Computed values

GGA-PBE run on Sc2TiSiO7 (space group Cm), -2.4% biaxial strain in the (001) plane finished: lattice parameter a = 6.310 angstrom, unit-cell parameter b = 8.561 angstrom, c-axis length = 5.110 angstrom, ρ = 3.406 g/cm³, average nearest-neighbour interatomic distance = 1.782 angstrom, minimum first-shell distance around O = 1.623 angstrom
PET-OMAD-S (machine-learned potential) run on Zr2HfTaGe4 (space group Pmmm), +1% biaxial strain in the (010) plane, other dimensions held finished: E_strain = 4.194 meV per atom, avg. in-plane stress (+ = tension) = 3.635 GPa
GGA-PBEsol run on Li4NbO4 (space group I4/m), at 8 GPa finished: average volume per atom = 9.7 Å3/atom
GGA-PBE run on NiSn₃Sb (space group P4₂/mnm) finished: magnetic moment per atom = 0.00 μB/atom
DFT-LDA run on HfZr₂NbO₈ (space group I4̄) (remark: doubtful) finished: density of states N(E) averaged over approximately E_F ± 0.4 eV = 0.330 states/eV per atom
GGA-PBE run on SnSi4Ge5 (space group R3m), +0.8% uniaxial strain along [0001] finished: calculated E_g = 0.00 eV
r2SCAN+D4 run on CsLuC2O6 (space group C2/c), -1% uniaxial strain along [100] finished: calculated lowest direct band-gap energy E_dir = 5.248 eV
PW91 run on SnPbSeTe, 2D form finished: calculated lowest direct band-gap energy E_dir = 0.692 eV